An O atom (bonded to 2 Ga and 1 Zn; 3.65 Å from the defect) (the higher in coupling of 2 such) at interstitial H (charge -1; as H on metal; nearest metals Ga at 1.6 Å, Ga at 2.4 Å, Zn at 2.4 Å, Ga at 2.8 Å and Zn at 2.9 Å) in amorphous multicomponent oxide with In, Ga and Zn cations in a mole ratio of 1:3:2 was studied in LAK on r2SCAN geometries (remark: such values missed their lab check; a learned potential made the glass; usually not the lowest form at this charge; includes a lasting rearrangement of the glass), where its oxygen-17 quadrupolar coupling C_Q equals 5.22 MHz.

Within LAK on r2SCAN geometries, an O atom (bonded to 4 In; 3.08 Å from the defect) at an O vacancy holding one H (charge -1; as H on metal; the missing O was bonded to 3 In; nearest metals In at 1.8 Å, In at 2.0 Å, In at 2.5 Å, Zn at 2.6 Å and In at 3.6 Å) in amorphous multicomponent oxide with In, Ga and Zn cations in a mole ratio of 3:1:1 (remark: such values missed their lab check; a learned potential made the glass; metals trap two of the electrons, and in HSE06 such forms are almost never as stable as charge +1) is found to have an oxygen-17 quadrupolar coupling C_Q of 3.66 MHz.

An O atom (neighbours Zn at 1.94 Å (which has 4 O), In at 2.03 Å (5 O), In at 2.08 Å (3 O); 3.32 Å from the defect) at interstitial H (charge -1; as H on metal; nearest metals In at 1.7 Å, Zn at 2.8 Å, Ga at 3.6 Å and Ga at 3.8 Å) in amorphous InGaZnO4 of low density (4.75 g/cm³) was studied in r²SCAN (remark: not checked against measurements; a learned potential made the glass; usually not the lowest form at this charge; without the cell's charged background, about 0.2 eV higher per unit of positive charge; with the core hole its sign may differ), where its initial-state O 1s binding energy relative to the average for oxygen in the defect-free film equals -0.55 eV and its initial-state O 1s core-level binding energy shift relative to the same atom in the defect-free structure equals -0.61 eV.

Within ωB97M-V//ωB97X-D3(BJ), gaseous ZrCl (name: zirconium monochloride) is found to have a Zr 5s AO contribution to the excess-electron MO (optimized anion) of 82 %, a weight of the relaxed anion's excess-electron orbital outside the span of the occupied free-atom shells of 13 % and a r.m.s. radius of the attached electron's orbital in the geometry-optimised anion of 2.7 Å.

SiBr2CH3* dissociation to CH3* + SiBr2* on Si-terminated MoSi2(112) (tetragonal phase) was studied in rev-vdW-DF2, where its C–Si distance in the transition state, breaking bond equals 2.17 Å, its absolute value of the transition-state imaginary frequency, frozen slab equals 279 cm-1, its net Bader charge on the adsorbate in the activated complex equals -0.36 e and its ΔE_ZPE‡ for the forward reaction equals -0.06 eV.

the reaction SiH3SiH2SiH2* → SiH3SiH2* + SiH2* on Ni-terminated δ-Ni2Si(100) (axes b < a < c) was studied in RPBE//rev-vdW-DF2 (remark: not checked against measurements; an adsorbate has partly split; a bond is so stretched that an adsorbate may be little more than its pieces), where its reaction energy with each species adsorbed separately equals -0.13 eV.

Within r2SCAN-D4//ωB97X-D3(BJ), the gas-phase dissociative electron attachment e⁻ + Al(vinyl)3 → Al(vinyl)2 + C2H3⁻ (remark: not checked against measurements) is found to have a thermodynamic energy threshold E_thr at 0 K of 3.18 eV.

the neutral complex [RuO2F(OH)(H2O)] in water (trigonal bipyramidal, triplet) was studied in ωB97M-V/SMD//B3LYP-D4 with 12 explicit outer waters, where its sum of IAO charges on the outer-shell water molecules equals 0.23 e.

A nearest-neighbor Mg_In–Va_In pair in cubic indium oxide (charge -1, spin 1/2, on the In site with 6 O at a mean 2.18 Å and the In site with 6 O at a mean 2.19 Å, about C1 symmetry, nucleus: O with 4 In at 2.16 to 2.26 Å, 3.61 Å from the atom with the most spin) was studied in DD-PBE0 on HSE06 geometries, where its ¹⁷O A_iso equals -5.17 MHz, its b(¹⁷O) in A∥ = a + 2b equals -3.04 MHz, its ¹⁷O NQCC equals -1.27 MHz and its integrated spin magnetization in the atom's Voronoi volume equals 0.016 electrons.

the intermediate in the aqueous oxidation of the Si-Si bond of Si(OH)-Si across the dimer of a nine-atom cage cut from Si(100) and capped with H (a cluster model of silicon) by H2O2 (3 further explicit waters, etchant at 1 mol/L, multistep oxidation; at this point: adduct) was studied in ωB97M-V/SMD//B3LYP-D4, where its WBI of the Si–Si bond to the leaving group equals 0.88, its IAO atomic charge at the Si centre equals 0.71 e and its IAO charge q(Si) of the leaving atom equals -0.02 e.

An O atom (bonded to 3 Ga and 1 Zn; 3.63 Å from the defect) at interstitial H (charge +1; as a hydroxyl; nearest metals Zn at 2.2 Å, Zn at 2.4 Å, Zn at 2.5 Å, Ga at 2.7 Å and Zn at 2.9 Å) in Ga-Zn-O in the amorphous phase (Ga:Zn at. ratio 2:1) was studied in LAK on r2SCAN geometries (remark: such values missed their lab check; a learned potential made the glass), where its oxygen-17 quadrupolar coupling C_Q equals -3.21 MHz.

An O atom (bonded to 2 In and 2 Zn; 2.90 Å from the defect) at an O vacancy holding one H (charge +1; as H on metal; the missing O was bonded to 4 Zn; nearest metals Zn at 2.1 Å, Zn at 2.3 Å, Zn at 2.4 Å, Zn at 2.6 Å and Zn at 3.3 Å) in amorphous multicomponent oxide with In, Ga and Zn cations in a mole ratio of 1:1:4 was studied in r²SCAN (remark: not checked against measurements; a learned potential made the glass; includes a lasting rearrangement of the glass; without the cell's charged background, about 0.2 eV higher per unit of positive charge; with the core hole its sign may differ), where its initial-state O 1s binding energy relative to the average for oxygen in the defect-free film equals -0.15 eV and its initial-state O 1s core-level binding energy shift relative to the same atom in the defect-free structure equals -0.29 eV.